GeOs$_4$P$_3$Sr$_2$ [#38] by DFT-PBEsol -> density of states within about 0.2 eV of the Fermi level 0.384 states/eV per atom
AlB2-type HfB2 [P6/mmm] by SCAN -> density of states within about 0.2 eV of the Fermi level 0.089 states/eV per atom
Ba5In [P4/mmm], -1% uniaxial strain along [100] by DFT-PBEsol -> density of states within about 0.2 eV of the Fermi level 1.483 states/eV per atom, energy relative to the unstrained cell 0.360 meV/atom, uniaxial stress, positive in tension -0.227 GPa
BiO$_2$Y$_2$ [#139] by WC -> density of states within about 0.2 eV of the Fermi level 0.123 states/eV per atom
CFe$_3$ [#167], 120° spin configuration by DFT (LDA) -> density of states within about 0.2 eV of the Fermi level 1.213 states/eV per atom, largest spin moment on one atom 1.363 μB, energy relative to the parallel start 80.52 meV per Fe atom
ordered Hf$_{0.2}$Ti$_{0.8}$N [#71], -0.5% uniaxial deformation along [010] by rev-vdW-DF2 -> density of states within about 0.2 eV of the Fermi level 0.417 states/eV per atom
Fe$_2$LaO$_5$Sr [#123] by r2SCAN+rVV10 -> density of states within about 0.2 eV of the Fermi level 0.240 states/eV per atom, spin polarisation near the Fermi level -63.23 %, largest spin moment on one atom 3.683 μB
Cu$_2$Ni$_3$Ru [#156] by DFT-PBEsol -> density of states within about 0.2 eV of the Fermi level 1.283 states/eV per atom, spin polarisation near the Fermi level -35.60 %, largest spin moment on one atom 0.576 μB, magnetocrystalline anisotropy (positive for an easy axis) -0.022 meV/atom, magnetocrystalline anisotropy per volume (positive for an easy axis) -0.306 MJ/m³, orbital moment of the most magnetic element 0.038 μB
CuNi$_5$ [#187], (0001)-plane biaxial strain: +1.5% by vdW-DF2 -> density of states within about 0.2 eV of the Fermi level 1.754 states/eV per atom, spin polarisation near the Fermi level -77.72 %, largest spin moment on one atom 0.590 μB
Ag$_6$Au [#166] by DFT (r2SCAN) -> density of states within about 0.2 eV of the Fermi level 0.268 states/eV per atom
Br$_6$KMn [#148], at the lattice parameters of KReBr$_6$ by DFT (r2SCAN) -> density of states within about 0.2 eV of the Fermi level 0.848 states/eV per atom, spin polarisation near the Fermi level -52.62 %, largest spin moment on one atom 3.164 μB
Co$_4$Ni$_3$Pd$_2$Pt [#99] by BLYP -> density of states within about 0.2 eV of the Fermi level 1.306 states/eV per atom, spin polarisation near the Fermi level -72.19 %, largest spin moment on one atom 1.774 μB
HfTa2S2Se4 [P3m1] by r2SCAN+rVV10 -> density of states within about 0.2 eV of the Fermi level 0.592 states/eV per atom
CuAl2-type FeGe$_2$ by AM05+SOC -> density of states within about 0.2 eV of the Fermi level 0.519 states/eV per atom, largest spin moment on one atom 1.172 μB, largest orbital moment on one atom, in size 0.037 μB [lab value: ordered moment 1 μB (for Fe, 4.2 K, approximate)]
C$_4$NbSiTi$_2$ [#156] by SCAN -> density of states within about 0.2 eV of the Fermi level 0.440 states/eV per atom
1T-PtSe$_2$, (0001) in-plane biaxial strain of +2.25%, no out-of-plane cell relaxation by r2SCAN+D3(BJ) -> density of states within about 0.2 eV of the Fermi level 0.150 states/eV per atom, mean Fermi velocity 3.390 10⁵ m/s, energy relative to the unstrained cell 15.05 meV/atom, mean in-plane stress, positive in tension 4.969 GPa
CoFe$_5$Ni$_2$ [#139] by DFT (r2SCAN) -> density of states within about 0.2 eV of the Fermi level 0.539 states/eV per atom, spin polarisation near the Fermi level -52.38 %, largest spin moment on one atom 2.833 μB
Co$_2$La$_6$Mn [#162] by HISS (remark: doubtful) -> density of states within about 0.2 eV of the Fermi level 0.698 states/eV per atom
BaInP [#194], at the lattice parameters of BaAgP by DFT (r2SCAN) -> density of states within about 0.2 eV of the Fermi level 0.325 states/eV per atom
Ag$_2$Nb [#191] by BLYP -> density of states within about 0.2 eV of the Fermi level 0.383 states/eV per atom, mean Fermi velocity 4.384 10⁵ m/s, shear modulus (Hill average) 46.30 GPa, Young's modulus (Hill average) 122.6 GPa, elastic constant C11 190.7 GPa, elastic constant C12 87.40 GPa
C$_2$TaZr$_2$ [#15] by DFT-PBEsol -> density of states within about 0.2 eV of the Fermi level 0.401 states/eV per atom, shear modulus (Hill average) 130.0 GPa, Young's modulus (Hill average) 318.4 GPa, Poisson's ratio (Hill average) 0.225, longitudinal speed of sound in a polycrystal 6.407 km/s, transverse speed of sound in a polycrystal 3.819 km/s
C11b Cr2Al [I4/mmm] by GW (G0W0 from PBEsol) -> density of states within about 0.2 eV of the Fermi level 0.843 states/eV per atom, mean Fermi velocity 2.699 10⁵ m/s
Mo$_5$Ni$_4$ [#139], +1% uniaxial deformation along [110] by DFT (r2SCAN) -> density of states within about 0.2 eV of the Fermi level 0.893 states/eV per atom, energy relative to the unstrained cell 0.677 meV/atom, uniaxial stress, positive in tension 1.474 GPa
Te$_4$Zr$_5$ [#87], (001)-plane biaxial strain: -1.6% by rSCAN -> density of states within about 0.2 eV of the Fermi level 0.555 states/eV per atom
PdSb$_3$Ta$_2$ [#115], at the lattice parameters of Hf$_2$PdSb$_3$ by HSE12s -> density of states within about 0.2 eV of the Fermi level 0.542 states/eV per atom
AlBaZn$_2$ [#63] by DFT (r2SCAN) -> density of states within about 0.2 eV of the Fermi level 0.469 states/eV per atom
ScPdSn [P-62m], +2% uniaxial strain along [0001] by hybrid DFT (HSE06) -> density of states within about 0.2 eV of the Fermi level 0.247 states/eV per atom
Ag$_2$Ni$_2$W [#12], (001)-plane biaxial strain: -1% by DFT-PBEsol -> density of states within about 0.2 eV of the Fermi level 0.362 states/eV per atom, energy relative to the unstrained cell 1.861 meV/atom, mean in-plane stress, positive in tension -2.001 GPa
GeO$_2$Sc$_2$ [#139] by DFT-PBEsol -> density of states within about 0.2 eV of the Fermi level 0.281 states/eV per atom
Ga$_2$LiSc$_2$ [#127] by DFT-PBEsol -> density of states within about 0.2 eV of the Fermi level 0.753 states/eV per atom
MoS$_3$Sr [#221], under 1.5 GPa pressure by r2SCAN+SOC -> density of states within about 0.2 eV of the Fermi level 0.493 states/eV per atom
Ag$_2$Ca$_3$In [#123] by DFT (r2SCAN) (remark: doubtful) -> density of states within about 0.2 eV of the Fermi level 0.627 states/eV per atom, shear modulus (Hill average) 21.39 GPa, elastic constant C11 59.13 GPa, elastic constant C12 27.69 GPa, Poisson's ratio (Hill average) 0.271, longitudinal speed of sound in a polycrystal 3.774 km/s